Within r2SCAN-D4//PBE0-D3(BJ), the gas-phase reaction Ru(EtCp)(dmpd) + H2O → Ru(EtCp)(OH) + Hdmpd (dmpd: 2,4-dimethylpentadienyl) (remark: not checked against measurements; the saddle lies below the separated products; the barrier from the reactants' complex may be much higher) is found to have an enthalpy of activation, ΔH‡, at T = 298 K for a single step, with separated reactants as the zero of enthalpy of 57.1 kJ mol⁻¹.